Computed values

With DFT-PBEsol, we obtain for Cr substituting for Si in akimotoite (magnesium metasilicate) (on 1 of 8 sublattice sites) a net magnetic moment of the simulation cell (spin only) of 2 μB and a largest local magnetic moment (spin contribution) of 1.706 μB.

With r2SCAN+rVV10, we obtain for a neutral Pd vacancy defect in a sheet of palladium selenite (40 atoms per supercell) a net magnetic moment of the simulation cell (spin only) of 0.000 μB and a largest local magnetic moment (spin contribution) of 0.331 μB.

Calculations on a neutral In vacancy defect in In1 O4 Rb2 Tl1 (P2/m) (32 atoms per supercell) with r2SCAN+rVV10 yield a net magnetic moment of the simulation cell (spin only) of 3 μB and a largest local magnetic moment (spin contribution) of 0.262 μB.

With r2SCAN+rVV10, we obtain for Br substituting for S (site 6 of 7) in a sheet of Hf5 S7 Se3 (on 1 of 14 sublattice sites) (remark: doubtful) a net magnetic moment of the simulation cell (spin only) of 0.333 μB and a largest local magnetic moment (spin contribution) of 0.042 μB.

With WC, we obtain for In substituting for Cd in MgCdZn4S6 (R3m) (1 in 4) (remark: doubtful: the moment doesn't fit the electron count, so bands are partly filled on this k-mesh) a net magnetic moment of the simulation cell (spin only) of 0.770 μB and a largest local magnetic moment (spin contribution) of 0.243 μB.

With DFT-PBEsol, we obtain for a neutral As vacancy (site 4 of 4) in Ga2Al2PAs3 (Cm) (32-atom cell) (remark: doubtful) a net magnetic moment of the simulation cell (spin only) of 0.332 μB and a largest local magnetic moment (spin contribution) of 0.038 μB.

With DFT-PBEsol, we obtain for Au substituting for vanadium in Mg1 O3 V1 (Cmcm) (16.7% Au substitution) a net magnetic moment of the simulation cell (spin only) of 2 μB and a largest local magnetic moment (spin contribution) of 0.567 μB.

With DFT-PBEsol, we obtain for a neutral Ge vacancy defect (next to 3 Ge and 1 Si) in Ge2 Si1 (P-3m1) (24 atoms per supercell) (remark: doubtful: the moment doesn't fit the electron count, so bands are partly filled on this k-mesh) a net magnetic moment of the simulation cell (spin only) of 0.531 μB and a largest local magnetic moment (spin contribution) of 0.118 μB.

Calculations on Y substituting for Mo (site 2 of 2) in β′-MoO3 (P21/c) (1 in 8) with HLE17 (remark: doubtful) yield a net magnetic moment of the simulation cell (spin only) of 3.011 μB.

Calculations on As substituting for S in Ba3 S1 Se2 (C2/c) (on 1 of 6 sublattice sites) with DFT-PBEsol yield a net magnetic moment of the simulation cell (spin only) of 1 μB.

With rev-vdW-DF2, we obtain for Cu substituting for Si in CdI2-type silicon disulfide (on 1 of 9 sublattice sites) (remark: doubtful) a net magnetic moment of the simulation cell (spin only) of 0.090 μB and a largest local magnetic moment (spin contribution) of 0.023 μB.

Calculations on Pb substituting for Au in K5AuO2Te (P4/mmm) (1 in 4) with r2SCAN+rVV10 yield a net magnetic moment of the simulation cell (spin only) of 1 μB and a largest local magnetic moment (spin contribution) of 0.068 μB.

With DFT-PBEsol, we obtain for a neutral As vacancy defect (site 2 of 2) in As2 Ga5 N2 P1 (Cm) (30 atoms per supercell) (remark: doubtful: the moment doesn't fit the electron count, so bands are partly filled on this k-mesh) a net magnetic moment of the simulation cell (spin only) of 0.756 μB and a largest local magnetic moment (spin contribution) of 0.116 μB.

With DFT-PBEsol, we obtain for Al substituting for Co in ZrCo4Au (F-43m) (1 in 16) (remark: doubtful) a net magnetic moment of the simulation cell (spin only) of 15.67 μB.

Calculations on As substituting for Se (site 1 of 6) in Cs2 P2 Se6 Zn1 (P-1) (on 1 of 24 sublattice sites) with N12 yield a net magnetic moment of the simulation cell (spin only) of 1.003 μB and a largest local magnetic moment (spin contribution) of 0.220 μB.

With hybrid DFT (HSE06), we obtain for a neutral C vacancy defect (next to 3 Hf and 3 V) in C2 Hf5 N4 V1 (P3m1) (48 atoms per supercell) (remark: doubtful) a net magnetic moment of the simulation cell (spin only) of 0.559 μB and a largest local magnetic moment (spin contribution) of 1.969 μB.

With r2SCAN+D3(BJ), we obtain for Bi substituting for S in GeS2 (I-42d) (1 in 20) a net magnetic moment of the simulation cell (spin only) of 1 μB and a largest local magnetic moment (spin contribution) of 0.352 μB.

With EV93, we obtain for a neutral Cr interstitial in Cr1 H6 K3 (Fm-3m) (40 atoms per supercell) a net magnetic moment of the simulation cell (spin only) of 18.02 μB and a largest local magnetic moment (spin contribution) of 3.863 μB.

Calculations on Co substituting for Fe in iron(III) fluoride (I4_1/amd) (on 1 of 8 sublattice sites) with DFT (r2SCAN) yield a net magnetic moment of the simulation cell (spin only) of 1 μB and a largest local magnetic moment (spin contribution) of 4.155 μB.

With PBEsol+SOC, we obtain for N substituting for O (site 1 of 3) in AlHfNbO6 (P42nm) (8.33% N) a net magnetic moment of the simulation cell (spin only) of 0.999 μB, a largest local magnetic moment (spin contribution) of 0.524 μB and a maximum magnitude of the site-projected orbital moment of 0.001 μB.

With r2SCAN+D3(BJ), we obtain for Sn substituting for Cu in CuO2F2 (C2/m) (25% Sn) (remark: doubtful) a net magnetic moment of the simulation cell (spin only) of 9 μB.

Calculations on Ru substituting for Re in Re1 S1 Te1 (I-4m2) (on 1 of 8 sublattice sites) with DFT (r2SCAN) yield a net magnetic moment of the simulation cell (spin only) of 1.001 μB and a largest local magnetic moment (spin contribution) of 0.284 μB.

Calculations on vanadium substituting for Se (site 1 of 2) in epsilon-indium monoselenide (on 1 of 16 sublattice sites) with TASK yield a net magnetic moment of the simulation cell (spin only) of 5 μB and a largest local magnetic moment (spin contribution) of 3.061 μB.

With DFT (r2SCAN), we obtain for vanadium substituting for Zr in a sheet of zirconium disulfide (6.25% V substitution) a net magnetic moment of the simulation cell (spin only) of 1 μB and a largest local magnetic moment (spin contribution) of 1.124 μB.

Calculations on Pd substituting for Al in CaTi2O4-type magnesium aluminate (on 1 of 12 sublattice sites) with DFT-PBEsol yield a net magnetic moment of the simulation cell (spin only) of 1 μB and a largest local magnetic moment (spin contribution) of 0.547 μB.

Calculations on a neutral Al vacancy defect (4-fold site) in Al2 Ga5 N5 P2 (P1) (28 atoms per supercell) with MS-PBEl (remark: doubtful) yield a net magnetic moment of the simulation cell (spin only) of 0.500 μB and a largest local magnetic moment (spin contribution) of 0.174 μB.

With r2SCAN+D3(BJ), we obtain for Ga substituting for C (site 3 of 4) in AgC4NH3I (P-1) (on 1 of 16 sublattice sites) a net magnetic moment of the simulation cell (spin only) of 1 μB and a largest local magnetic moment (spin contribution) of 0.223 μB.

Calculations on In substituting for Pt (site 3 of 3) in VPt3Se5Te3 (P3m1) (1 in 9) with HSE06+D3(BJ) yield a net magnetic moment of the simulation cell (spin only) of 4.127 μB and a largest local magnetic moment (spin contribution) of 1.976 μB.

With TASK, we obtain for a neutral Cl interstitial in Cl6 Hg1 In1 Tl1 (P312) (27 atoms per supercell) a net magnetic moment of the simulation cell (spin only) of 1 μB and a largest local magnetic moment (spin contribution) of 0.534 μB.

With DFT (r2SCAN), we obtain for Fe substituting for Sn in O4 Sn2 Ti1 (P4_2/mbc) (on 1 of 8 sublattice sites) a net magnetic moment of the simulation cell (spin only) of 4 μB and a largest local magnetic moment (spin contribution) of 3.332 μB.

With TASK, we obtain for Te substituting for Br (3-fold site) in Rb2PoBr6 (I4/m) (1 in 24) a net magnetic moment of the simulation cell (spin only) of 1.005 μB and a largest local magnetic moment (spin contribution) of 0.536 μB.

Calculations on Zn substituting for Al (site 2 of 6) in Al6 As7 B1 (R3m) (on 1 of 24 sublattice sites) with DFT (LDA) (remark: doubtful) yield a net magnetic moment of the simulation cell (spin only) of 0.000 μB and a largest local magnetic moment (spin contribution) of 0.000 μB.